DFT results

Formula  Symmetry  Theory  Atomic volume [Å³ per atom]
Li5Si  P-62m, no. 189  PBEsol  15.5